With r²SCAN+rVV10, we obtain for Ba2GeTe2S2 (P21/m, No. 11) (600 K) a third- to second-order force ratio F3/F2 in percent at classical thermal displacements of 28, a 4ph percentage of the scattering rate of heat-carrying modes of 17 and a tunnelling contribution as a percentage of thermal conductivity of 19.
Calculations on IrSbS (Pca21, No. 29) with r²SCAN+SOC (remark: The undoped crystal's own electrons and holes change the coefficient by 10 μV/K or more up to 10¹⁸ per cm³ at 900 K, and the second set's often at heavier doping and lower temperature too. Those values hang on the gap, and on giving electrons and holes the same relaxation time. r2SCAN usually makes a gap too narrow. HSE06 gives these bands a gap of 1.79 eV) yield an undoped a-axis Seebeck coefficient at 900 K of -343 μV K⁻¹, an intrinsic Seebeck coefficient along the b axis at 900 K of -265 μV K⁻¹ and a Seebeck tensor component Scc at 900 K without doping of -220 μV K⁻¹.
With HSE06+SOC, we obtain for positive charge carriers (holes) in CaAg2GeSe4 (I222, No. 23) a (PF/τ)_max (300 K) of 3.1 ×10¹⁰ W/(m K² s), a (PF/τ)_max (600 K) of 8.7 ×10¹⁰ W/(m K² s) and a (PF/τ)_max (900 K) of 16 ×10¹⁰ W/(m K² s).
Calculations on CaPt3O6 (Cmmm, No. 65) with r²SCAN+SOC (remark: The undoped crystal's own electrons and holes change the coefficient by 10 μV/K or more up to 10¹⁸ per cm³ at 300 K, up to 10²⁰ at 600 K and up to 10²⁰ at 900 K, and the second set's often at heavier doping and lower temperature too. Those values hang on the gap, and on giving electrons and holes the same relaxation time. r2SCAN usually makes a gap too narrow. HSE06 gives these bands a gap of 1.02 eV) yield a Seebeck tensor component Scc at 300 K without doping of 517 μV K⁻¹, a Seebeck tensor component Scc at 600 K without doping of 313 μV K⁻¹ and a Seebeck tensor component Scc at 900 K without doping of 225 μV K⁻¹.